First-principles data

Within r²SCAN+U, Ba1 Cr1 O6 U1 in C2 is found to have an effective hole mass parallel to b of 2.6 m_0, a hole effective mass mh* at 22° from [100] of 5.1 m_0 and a hole mass 21° off [101] of 16 m_0.

La3 Rh1 Sn2 in Pnma was studied in r2SCAN, where its DOS at the Fermi level equals 0.14 per eV per atom.

Within HSE06, LiAmW2O8 in P2/c is found to have a calculated VBM–CBM gap of 2.92 eV.

As4 Ni2 Sr3 Zn2 in P3̄m1 was studied in r2SCAN, where its m(Ni) equals 0.23 μB.